- Bi1 Nb1 Te4 (P$\bar{6}$m2): PBE+D3(BJ) density of states within about 0.2 eV of the Fermi level 0.862 states/eV per atom